Calculated properties

At the r2SCAN meta-GGA level, orthorhombic AlCu$_2$S$_3$ [#44] shows a stiffness coefficient c$_{11}$ of 138 GPa, a stiffness coefficient c$_{12}$ of 46.9 GPa, a stiffness coefficient c$_{13}$ of 76.2 GPa, a stiffness coefficient c$_{22}$ of 136 GPa, a stiffness coefficient c$_{23}$ of 71.8 GPa and a stiffness coefficient c$_{33}$ of 112 GPa.
According to r2SCAN meta-GGA, cubic RhPSe [#198] has a 4d orbital population per Rh atom (occupied states) of 8.1, an occupied Rh 4d band center relative to the valence band maximum of -2.70 eV, a 3p orbital population per P atom (occupied states) of 3.3, an occupied P 3p band center relative to the valence band maximum of -3.58 eV, a 4p orbital population per Se atom (occupied states) of 4.2 and an occupied Se 4p band center relative to the valence band maximum of -3.88 eV.
At the r2SCAN meta-GGA level, CuCoZrS4 [Imma] shows a G-modulus of 39.3 GPa, an elastic modulus of 104 GPa, a Poisson's ratio ν of 0.32, a theoretical density of 4.54 g/cm³, an incompressibility K of 97.8 GPa and an A^U of 0.23.
According to r2SCAN meta-GGA, Mg4Pt3Au [P4/mmm] has a lightness (L*) of 86, a CIELAB a* (+ red, − green) of 1, a CIELAB b* of 2 and a CIELAB chroma of 2.
According to HSE06 hybrid DFT, hexagonal LiAtO$_3$ [#173] has a theoretical smallest valence-to-conduction band separation at the same k-point of 4.36 eV, a bandgap calculated with spin–orbit coupling (SOC) of 2.88 eV and a theoretical minimum direct band gap with spin-orbit coupling of 3.23 eV.
According to r2SCAN meta-GGA, monoclinic CuSrSi$_2$ [#11] has a 4d-projected local density of states at the Fermi level per eV per strontium atom of 0.25, a 3d-projected local density of states at the Fermi level per eV per copper atom of 0.10 and a 3p-projected local density of states at the Fermi level per eV per silicon atom of 0.27.
According to r2SCAN meta-GGA, K3Cr(CN)6 [P21/c] has a principal component of the electric field gradient at the chromium site of -0.42 ×10²¹ V/m², an asymmetry parameter η of the Cr EFG tensor of 0.40, a magnitude of the Cr quadrupole coupling constant of 1.53 MHz and a highest pure quadrupole resonance frequency of chromium of 0.786 MHz.
At the r2SCAN+rVV10 level, orthorhombic PaPdRbS$_3$ [#63] shows an E(VB) − E(VB−1) of 0.00 eV.
According to r2SCAN+U, beta-CoCsO$_2$ has a nearest-neighbour bond length d(Co–O) of 1.80 Å and a nearest-neighbour bond length d(Cs–O) of 3.07 Å.
According to r2SCAN+rVV10, orthorhombic NaCs$_2$GeCl$_5$ [#36] has an occupied Cl 3p band center relative to the valence band maximum of -2.43 eV.
At the r2SCAN+U+rVV10 level, monoclinic MoTl$_2$RbBr$_6$ [#14] shows a VBM offset between the two spin channels of 0.39 eV and an onset of opposite-spin states above the bottom of the conduction band of 0.57 eV.
According to r2SCAN meta-GGA, monoclinic Ga$_2$MgGeO$_6$ [#15] has an E(VB) − E(VB−1) of 0.06 eV.